| formula | case | theory | remark | result |
|---|---|---|---|---|
| H-terminated Si0.5Ge0.5(100)-(2×1) surface with one H per dimer atom | etch step (*Ge)(*Si)SiF2 + HF(g) + H2O(g) → (*Si)SiF3 + *GeH + H2O(g) (HF breaking the Si-Ge back bond, with H2O as the proton's relay; once the site has reacted with 1 HF), initial bond lengths of one Si at the site: Si–F 1.60 and 1.60 Å, Si–Si 2.35 Å, Si–Ge 2.38 Å, 1.22 nm² surface cell | transition-state theory on ωB97M-V//r²SCAN+rVV10 | r2SCAN+rVV10 missed its lab check on barriers; a lower path may exist; one random arrangement of the alloy | log10 of the rate constant of crossing the barrier in s⁻¹ (from the adsorbed state, 25 °C) -9.8; log10 of the rate constant of crossing the barrier in s⁻¹ (from the adsorbed state, 250 °C) -0.9; log10 of the rate constant of crossing the barrier in s⁻¹ (from the adsorbed state, 600 °C) 3.8 |
| amorphous In-Ga-Zn-O (In:Ga:Zn = 1:1:4) | O atom (neighbours Zn at 1.98 Å (which has 3 O), Zn at 1.98 Å (4 O), In at 2.09 Å (5 O), In at 2.18 Å (6 O); 2.69 Å from the defect) at an O vacancy holding two H (charge 0; as two H on metals; the missing O was bonded to 1 In and 3 Zn; nearest metals Zn at 1.9 Å, Zn at 2.1 Å, Zn at 2.3 Å, In at 2.6 Å and Zn at 3.1 Å) | HSE06 on r²SCAN geometries | such values missed their lab check; a learned potential made the glass | quadrupole coupling C_Q of ¹⁷O 2.05 MHz; field-gradient asymmetry η 0.77 |